Simulation summary

With DFT-r2SCAN, we obtain for Tm₆La₂CP₆ (Fm3̄m) a V/N of 24.2 Å³ per atom.